ωB97M-V without VV10//ωB97X-D3(BJ) gives gaseous SiMe3Et (name: ethyltrimethylsilane) a magnitude of the dipole moment of 0.07 D.
ωB97M-V without VV10//ωB97X-D3(BJ) predicts that gaseous LaO (name: lanthanum monoxide) has a magnitude of the dipole moment of 3.74 D.